Simulation summary

BaLa2Mg2In2 (R-3m) by DFT (r2SCAN) -> mean atoms-in-molecules (AIM) charge on Ba 1.24 e, mean atoms-in-molecules (AIM) charge on La 0.86 e, mean atoms-in-molecules (AIM) charge on Mg 1.09 e, mean atoms-in-molecules (AIM) charge on In -2.57 e
Sr2AgPbCl8 (P-1) by r²SCAN+rVV10 -> effective mass of electrons 14.00 m_0
Ba3ZrV2O9 (C2) by r²SCAN+U -> convex hull distance ΔE_hull 45 meV/atom, mass density 6.25 g/cm3
Ca2AgGaN (P21/m) by DFT (r2SCAN) -> perceptual lightness L* 77, CIELAB a* 0.00, b* 4, chroma C* 4
Mn3GeC (Pm-3m) by DFT (r2SCAN) -> mean atoms-in-molecules (AIM) charge on Mn 0.81 e, mean atoms-in-molecules (AIM) charge on Ge -0.75 e, mean atoms-in-molecules (AIM) charge on C -1.68 e
Ni2ZrSb (P63/mmc) by DFT (r2SCAN) -> reflectance at 450 nm 48 %, reflectance at 550 nm 45 %, reflectance at 633 nm 47 %, reflectance at 650 nm 48 %
ordered Rb0.5Na0.5AgBr2 (I222) by r²SCAN+rVV10 -> nearest-neighbour Ag–Br distance 2.54 Å, nearest-neighbour Na–Br distance 2.81 Å, nearest-neighbour Rb–Br distance 3.42 Å
LaNiRhSbP (P4/nmm) by DFT (r2SCAN) -> perceptual lightness L* 69, CIELAB a* 1, b* -1, chroma C* 2